Calculated properties

## vanadium monoxide (#59)
r2SCAN, by a search for non-collinear orders results
total magnetic moment allowing for noncollinear order: 0.00 μB per formula unit

## VCoGa₂ (#62)
r2SCAN, by a search for non-collinear orders results
total magnetic moment allowing for noncollinear order: 0.00 μB per formula unit